GaAl$_2$P$_2$Sb [I$\bar{4}$m2], Hg at the Ga position, 1 in 5 by LDA (remark: doubtful: it includes the strain energy of another functional's geometry) -> substitution energy 1.19 eV
n = 2 Ruddlesden–Popper Sr$_3$Ti$_2$O$_7$, Sn at the Ti position, 1 in 8 by HSE06 (remark: doubtful: it includes the strain energy of another functional's geometry) -> substitution energy 5.29 eV
Ga$_5$AlN$_4$P$_2$ [R3], B at the Ga position (next to 4 N), 1 in 10 by PET-OMat-S (machine-learned potential) -> substitution energy 2.62 eV
Zr$_4$AuAs [P4/mcc], Nb at the Zr position, 1 in 16 by r²SCAN -> substitution energy 0.75 eV
V$_3$Ga$_2$N [P4$_1$32], C at the N position, 1 in 4 by PBEsol -> substitution energy 1.42 eV
15R-carborundum, Ge at the Si position (site 5 of 5), 1 in 35 by MACE-MPA-0 (machine-learned potential) (remark: doubtful: the cell isn't fully relaxed) -> substitution energy 1.35 eV
TiTaV$_2$Ge$_2$ [P4mm], Sc at the Ta position, 1 in 4 by LDA (remark: doubtful: it includes the strain energy of another functional's geometry) -> substitution energy -0.80 eV
Y$_8$Sb$_3$Te$_4$ [C2/m], Se at the Te position (site 3 of 3), 1 in 8 by PET-MAD-S 1.6 (machine-learned potential) -> substitution energy -0.95 eV
C15 TiCo$_2$ [Fd$\bar{3}$m], In at the Ti position, 1 in 8 by LAK (remark: doubtful: it includes the strain energy of another functional's geometry) -> substitution energy 1.17 eV
Ca$_3$Ag$_2$Zn [P4/mmm], Zr at the Ca position (next to 4 Ag and 4 Zn), 1 in 12 by r2SCAN+D3(BJ)-ATM -> substitution energy 0.28 eV
Ca$_2$Ir$_4$Ga$_3$Al [P$\bar{4}$m2], Zn at the Ga position (4-fold site), 1 in 12 by PBEsol -> substitution energy 0.75 eV
In$_3$Te$_4$ [P$\bar{4}$3m], Pb at the In position, 1 in 12 by r²SCAN -> substitution energy -0.21 eV
Sc$_4$Ir$_2$Au [R$\bar{3}$m], Cd at the Au position, 1 in 4 by HSE06 -> substitution energy 1.24 eV
ζ-Cu$_{10}$Sn$_3$ [P6$_3$/m], Pb at the Sn position, 1 in 6 by r²SCAN -> substitution energy 0.76 eV
Cd$_3$Hg$_3$S$_4$Te$_2$ [P3m1], Bi at the Te position (site 1 of 2), 1 in 6 by TM (remark: doubtful: it includes the strain energy of another functional's geometry) -> substitution energy 1.17 eV
TiRhCu$_4$ [F$\bar{4}$3m], Sc at the Ti position, 1 in 4 by r2SCAN+SOC -> substitution energy -0.53 eV
HfTa$_3$C$_3$ [R3m], W at the Ta position (site 3 of 3), 1 in 12 by PBEsol -> substitution energy 0.55 eV
zircon-type scandium orthovanadate, P at the vanadium position, 1 in 6 by r²SCAN -> substitution energy 0.01 eV
Hf$_5$Zr$_3$C$_8$ [P3m1], Ta at the Zr position (site 2 of 3), 1 in 9 by HSE06 (remark: doubtful: it includes the strain energy of another functional's geometry) -> substitution energy 0.50 eV
V2Mn3Ru3 [R3m], Co substituting for Ru (site 2 of 3), 1 in 12 by PET-OMat-S (machine-learned potential) -> substitution energy 0.20 eV
Y$_4$Ge$_7$ [P2$_1$], In at the Ge position (site 2 of 7), 1 in 28 by r²SCAN -> substitution energy 0.59 eV
Heusler FeCo$_2$Ge [Fm$\bar{3}$m], Zn at the Fe position, 1 in 8 by PET-OMat-S (machine-learned potential) -> substitution energy -0.02 eV
IrSn [P$\bar{3}$m1], Ru at the Ir position, 1 in 18 by r²SCAN -> substitution energy 0.75 eV
CaHSBr [P6$_3$mc], Se at the Br position, 1 in 18 by r2SCAN+D4 -> substitution energy 2.79 eV
MgLaAgIn [F-43m], Cd substituting for In, 1 in 8 by HSE06 -> substitution energy 0.19 eV
Ga$_4$TeSe$_3$ [Pmn2$_1$], Al at the Ga position (site 3 of 4), 1 in 16 by HSE06+D3(BJ) -> substitution energy -0.28 eV
Ta3PbS6 [P63/mcm], Nb substituting for Ta (site 1 of 2), 1 in 12 by rev-vdW-DF2 (remark: doubtful: it includes the strain energy of another functional's geometry) -> substitution energy -0.18 eV
CaMgSn [P4/nmm], Ge substituting for Sn, 1 in 8 by PBEsol -> substitution energy 0.11 eV
LiBa$_2$RuO$_6$ [Fm$\bar{3}$m], Sr at the Ba position, 1 in 8 by PET-OMat-S (machine-learned potential) -> substitution energy 0.04 eV
InAl3N2P2 [P3m1], Ga substituting for Al (site 2 of 3), 1 in 12 by r²SCAN -> substitution energy 1.12 eV
Ti$_3$Nb$_2$Ge$_3$ [P6$_3$/mcm], Ta at the Ti position, 1 in 12 by OFR2 (remark: doubtful: it includes the strain energy of another functional's geometry) -> substitution energy 0.77 eV
TaNb3P4 [Cm], W substituting for Ta (site 2 of 2), 1 in 4 by PBEsol -> substitution energy 0.99 eV